Simulation summary

Formula  Space group  System  Theory  Remark  Result
alpha-quartz GeO$_{2}$  P3$_{1}$21  interstitial magnesium (Mg$_{\mathrm{i}}$), chemical potentials referenced to the elemental phases  r2SCAN with HSE06 band edges  a lower state may be missing; not checked against measurements  formation energy with Fermi level in mid gap -3.80 eV; most stable charge with Fermi level in mid gap 2 e
aqueous conversion of [W(OH)4(H2O)2] (distorted octahedral, triplet) to [W(OH)4(H2O)] (trigonal bipyramidal, triplet)  -  reaction balanced with liquid water  PBE0-D3(BJ)/SMD//B3LYP-D4 with no outer waters  not checked against measurements  standard Gibbs energy change at 25 °C 1.3 kJ/mol
bare tungsten(110)  -  WCl5 adsorbed, at a gas pressure of 10 Pa, in a 1.13 nm² simulation cell  transition-state theory on r2SCAN+rVV10  a lower, reacted state exists  log10 of the equilibrium fractional coverage by the intact molecule, ignoring reactions (250 °C) 0.0
In$_{2}$O$_{3}$ in the amorphous state  -  O atom (bonded to 4 In at 2.12 to 2.30 Å), defect-free quenched configuration #3  LAK on r2SCAN geometries  such values missed their lab check; a learned potential made the glass  quadrupole coupling C_Q of ¹⁷O -1.64 MHz
ZrO$_{2}$:Si (6.25 cat%) in the monoclinic P21/c phase  -  polar-phase (111) in-plane lattice, ε$_{∥}$ = 0%, this phase in its lowest-energy epitaxial orientation, single quasirandom Zr$_{30}$Si$_{2}$O$_{64}$ supercell  r2SCAN+rVV10  not checked against measurements; the monoclinic phase is strongly distorted  shortest edge of the pseudocubic cell 5.056 Å; middle edge of the pseudocubic cell 5.220 Å; longest edge of the pseudocubic cell 5.420 Å
gas-phase reaction TeClI → TeCl + I  -  -  r2SCAN-D4//PBE0-D3(BJ)  spin-orbit coupling is treated only roughly  bond dissociation enthalpy at 298 K 157.0 kJ/mol
Ge  -  sulfur substitutional (S$_{\mathrm{Ge}}$), 1 × 10²⁰ cm⁻³ defects in the +1 charge state, 1 unpaired electron each, excluding scattering by free carriers  HSE06 (partly with r2SCAN force constants) + T-matrix and Boltzmann transport  the same calculation in r2SCAN missed its lab check on dopants that give free carriers; leaves out scattering by the defect's spin or reorientation; from a small supercell, whose images affect the defect strongly  reduction of the lattice thermal conductivity at 300 K 50 %; added thermal resistivity at 300 K 15 m K/kW
reaction chain-C6* → 2 CCC* on Si-terminated tetragonal MoSi2(112)  -  chain-C6: a chain of bare carbon atoms  r2SCAN+rVV10//rev-vdW-DF2  not checked against measurements; the surface itself rearranges  reaction energy (each species adsorbed separately) 0.24 eV
NiAl(110) (clean surface)  -  reaction aniline → C6H6N* + H* (by C-H scission), 0.92 nm² periodic slab model  r2SCAN+rVV10  this method missed its lab check on barriers  activation barrier (from the adsorbed state) 1.17 eV; transition-state energy (relative to the separated reactants) 0.07 eV
amorphous In-Ga-Zn oxide (In:Ga:Zn = 10:1:1)  -  O atom (bonded to 4 In; 3.55 Å from the defect) at interstitial H (charge +1; as a hydroxyl; nearest metals Zn at 2.4 Å, In at 2.6 Å, Ga at 2.6 Å, In at 2.7 Å and In at 2.8 Å)  LAK on r2SCAN geometries  such values missed their lab check; a learned potential made the glass  quadrupole coupling C_Q of ¹⁷O -2.69 MHz
D022 VNi3  I4/mmm  (001) top surface, current in that plane and perpendicular to [100], single crystal with fully diffuse surfaces  r2SCAN + a Boltzmann size-effect model  not checked against measurements; its bulk resistivity comes from a calculation that missed its lab check  square-wire resistivity at 295 K (5 nm wide) 33.6 μΩ cm; square-wire resistivity at 295 K (10 nm wide) 24.2 μΩ cm; square-wire resistivity at 295 K (20 nm wide) 19.0 μΩ cm
cubic Nb  Im$\bar{3}$m  Re substituting for Nb at the (112) coherent twin boundary, after in-plane rigid-body translation from the ideal configuration  r2SCAN meta-GGA  -  Bader charge of Re (on the site nearest the fault plane) -1.54 e; distance from Re to its nearest atom (on the site nearest the fault plane) 2.745 Å; Bader charge of Re (far from the fault) -1.57 e; distance from Re to its nearest atom (far from the fault) 2.791 Å; relaxation volume (far from the fault) -4.4 Å³